DFT results

r2SCAN+rVV10 run on Fe2CoPt (I-4m2), neutral cobalt antisite on the platinum site (Co_Pt), 36-atom cell finished: density of states within about 0.4 eV of the Fermi level = 0.721 states/eV per atom, spin polarisation near the Fermi level = -64.06 %, net spin moment of the cell = 75.25 μB, largest spin moment on one atom = 3.130 μB